Computed values

Within LAK, Ga6N5As (space group No. 8) is found to have a computed electronic band gap of 0.0 eV.
Within HSE06@PBE, Ca2HfSnO6 (space group P4/mmm) (on the lattice of Sr2HfSnO6) is found to have a computed electronic band gap of 4.3 eV.